DFT results

With PET-OMat-S (machine-learned potential), we obtain for TaCo5Al4 [#123] a formation energy from the elements of -0.52 eV atom⁻¹.
With r²SCAN+D3(BJ), we obtain for C10H6Br2AgI4N2 [#2] (remark: doubtful: a missing or small moment may come from starting with too little spin, or none) a formation energy from the elements of -0.02 eV atom⁻¹.
Calculations on Cs3AgGe4 [#59] with DFT-LDA (remark: doubtful: it includes the strain energy of another functional's geometry) yield a formation energy from the elements of -0.23 eV atom⁻¹.
With PBEsol+D3(BJ), we obtain for AlTeS [#14] (remark: doubtful: it includes the strain energy of another functional's geometry) a formation energy from the elements of -0.70 eV atom⁻¹.
With mBEEF, we obtain for H2TeAsF5 [#4] (remark: doubtful: it includes the strain energy of another functional's geometry) a formation energy from the elements of -1.52 eV atom⁻¹.
Calculations on magnesium phosphide [#12] with DFT (PBEsol) (remark: doubtful: two programs disagree under PBEsol) yield a formation energy from the elements of -0.64 eV atom⁻¹. In experiments on Mg3P2 (Ia-3), the formation enthalpy is -464.6 kJ/mol (298 K, relative to white phosphorus).
Calculations on V6Ga2C [#139] with DFT (PBEsol) yield a formation energy from the elements of -0.31 eV atom⁻¹.
With TM, we obtain for Sc2FeAg [#123] (remark: doubtful: it includes the strain energy of another functional's geometry) a formation energy from the elements of -0.17 eV atom⁻¹.
Calculations on V6C3B [#146] with DFT (PBEsol) yield a formation energy from the elements of -0.50 eV atom⁻¹.
With PET-OMAD-S (machine-learned potential), we obtain for PbGe2Si5 [#25] a formation energy from the elements of 0.16 eV atom⁻¹.
With HSE06+D3(BJ), we obtain for TiSn2S6 [#148] (remark: doubtful: it includes the strain energy of another functional's geometry) a formation energy from the elements of -0.83 eV atom⁻¹.
With TPSS, we obtain for Ti2NbSnS8 [#10] (remark: doubtful: it includes the strain energy of another functional's geometry) a formation energy from the elements of -0.99 eV atom⁻¹.